First-principles data

r2SCAN gives the (100) surface of PON (I212121) an ionization energy of 8.72 eV.